(010)-oriented BeHg5Te6 surface (Cm), 6.7 Å film by DFT (LDA) => ionization potential 5.26 eV
(110)-oriented Fe3Ni4 surface (Immm), 10.1 Å film by DFT (PBEsol) => net magnetic moment 1.51 μB per atom
In2GaAlAs4 (I-42m), Pb substituting for Ga, 1 in 5 by r2SCAN+rVV10 (remark: doubtful) => net spin moment of the cell 0.250 μB, largest spin moment on one atom 0.026 μB
Cu2HgSiSe4 (I-42m), neutral Si-on-Cu antisite, 32-atom cell, from the pure elements by DFT (r2SCAN) (remark: doubtful) => formation energy 2.57 eV
Ba3Au2Ge4, (001) film, about 9 Å thick (on the ordered crystal's own axes), with La for the outermost Ba by DFT (r2SCAN) => work function 3.88 eV
TiCuB (Cmcm) by DFT (LDA) (remark: doubtful: it includes the strain energy of another functional's geometry) => formation energy -0.65 eV per atom
TiWP2 (P-3m1) by SevenNet-l3i5 (machine-learned potential) => formation energy -0.83 eV per atom
SrPd2ZnAl (I-4m2), (100) surface, 6.3 Å film by r2SCAN+D3(BJ)-ATM => work function 3.67 eV
Sr4CdInSi2 (Pmm2) by DFT (LDA) => calculated band gap 0.00 eV
Ca3HfZr2N6 (C2/m), (100) surface, 7.0 Å film by DFT (r2SCAN) => electron affinity 2.16 eV
K2NbCl2Br4 (C2/m) by SCAN+rVV10 => calculated band gap 0.00 eV
CdInPSe (R3m), (11-20) surface, 4.2 Å film by EV93 => electron affinity 3.20 eV
CuNbO3 (P-1) by BEEF-vdW => mean electron effective mass 1.42 electron masses
Zn2CdS2Se (Cmc21) by DFT (r2SCAN) => onset of strong absorption (10 per μm) 3.690 eV, reflectance at 589 nm 20.88 %, refractive index at 589 nm 2.683, extinction coefficient at 589 nm 0.031, refractive index at 193 nm 2.534, extinction coefficient at 193 nm 1.485
KNaSn2Cl6 (R3), neutral Sn-site vacancy (6-fold site), 40-atom cell by hybrid DFT (HSE06) (remark: doubtful) => calculated widest gap near the Fermi level 1.273 eV
(10-10)-oriented Y2SiSe surface (R-3m), 4.7 Å film by r2SCAN+D3(BJ) => work function 3.48 eV
Mg3RhCu2In3 (P-62m), (10-10) surface, 19.7 Å film by HISS => density of states within about 0.2 eV of the Fermi level 0.327 states/eV per atom
chalcopyrite ZnGeP2 (I-42d), Ir substituting for Ge, 1 in 8 by DFT (PBEsol) (remark: doubtful) => substitution energy 0.80 eV
(100)-oriented RuRh2Pt surface (I-4m2), 5.7 Å film by r2SCAN+SOC => surface energy 2.66 J/m²
(110)-oriented Zr4NO surface (I41md), 10.7 Å film by DFT (r2SCAN) => work function 3.45 eV
Fe3Pd5 (Cmmm) by DFT (PBEsol) => volume 13.6 Å³ per atom
Bi2O3 (Pbcn), (010) surface, 10.4 Å film by hybrid DFT (HSE06) => mean distance to the nearest neighbour 2.101 Å, distance between the film's outermost nuclei 10.39 Å, shortest distance between two atoms 2.045 Å
Hf2TaSe6 (R-3), sheet, 3 layers by v2-sregTM => density of states within about 0.2 eV of the Fermi level 0.422 states/eV per atom
TiRh3 (Pm-3m) by WC => density of states within about 0.4 eV of the Fermi level 0.899 states/eV per atom